According to DFT (PBEsol), the band of the C-H stretch of CH bonded to C and Si (2 modes per cell) at the reacting site after the step C2H2(g) → C2H2* (at the two atoms of one dimer (bare Si and bare Si)) on otherwise H-covered Si(001)-2×1 (2.4 nm² cell) (remark: not checked against measurements; the product may have lower forms; rough, from few k-points) has an IR intensity per cell summed over both in-plane directions of 0.6 km/mol.

According to r²SCAN+rVV10, the band of the rock of CH3 bonded to N (the 3rd highest in wavenumber of 4 such; one mode per cell) at the reacting site before the step O-H* + O-SiMe2(NMe2)* → (O)2SiMe2* + HNMe2 (earlier: SiMe2(NMe2)2 binds at O-H and loses NMe2 as HNMe2) on amorphous SiO₂ with a surface OH density of 4.1 nm⁻² (1.5 nm² cell) (remark: not checked against measurements; one small patch, and a learned potential made the glass) has a surface-normal component of the infrared intensity per cell of 6.0 km/mol.

At the DFT (PBEsol) level, the band of the free N-H stretch of weakly hydrogen-bonded NH2 bonded to Si (one mode per cell) at the reacting site after the step N-HfCl3* + NH3 → N-HfCl2(NH2)* + HCl (earlier: HfCl4 binds at N-H and loses Cl as HCl) on β-Si3N4(0001) with 6.0 NH2 and 6.0 NH per nm² (1.5 nm² cell) (remark: not checked against measurements; the product may have lower forms; rough, from few k-points) shows an IR intensity per cell summed over both in-plane directions of 39 km/mol.